First-principles data

| Formula | Symmetry | System | Functional | Remark | Surface energy [J/m²] |
|---|---|---|---|---|---|
| SnBe₂SiAs₄ | I4̄, No. 82 | (110) face | r2SCAN | - | 0.89 |
| Ca5Au2 | C2/c | (111) surface | r2SCAN | - | 0.60 |
| Ni₃Mn₂La | P6/mmm, No. 191 | (112̄0) face | r2SCAN | - | 1.64 |
| Hf2ZnC | Cmcm | (041) surface | r2SCAN | - | 2.09 |
| Pd₃Ge₄ | R3̄m, No. 166 | (101̄7) face | PBEsol | - | 0.91 |
| Cd₂P₂O₇ (cadmium diphosphate) | P1̄, No. 2 | (010) face | r2SCAN+rVV10 | - | 0.78 |
| AlCo₃Mn₂ | Cmmm, No. 65 | (010) face | r2SCAN | - | 2.31 |
| Ta₂YLi₂O₇ | I4/mmm, No. 139 | (101) face | r2SCAN | perhaps lowered by a distortion | 0.93 |